* C18H36I20N4 (space group P-1): r2SCAN+rVV10 mean Bader charge (C) 0.21 e, mean Bader charge (H) 0.06 e, mean Bader charge (N) -1.03 e, mean Bader charge (I) -0.09 e